First-principles data

When AlZnOsTa (No. 216) (temperature: 300) is calculated with r²SCAN, the max. principal κL (300 K, BTE, r2SCAN) is 5.67 W/m·K, the isotope-pure κph at room temperature, averaged over directions (BTE, r2SCAN) is 5.71 W/m·K, the 4ph scattering rate Γ_4ph normalised by the total rate for heat-carrying modes at room temperature (BTE with r2SCAN force constants) is 9.7 %, the phonon mean free path at 50% cumulative lattice thermal conductivity at room temperature (BTE, r2SCAN) is 25.9 nm, the κ_lat along the a axis at room temperature from the phonon Boltzmann equation in r2SCAN is 5.67 W/m·K and the r2SCAN lattice thermal conductivity κL in the b direction at room temperature from the phonon Boltzmann equation is 5.67 W/m·K.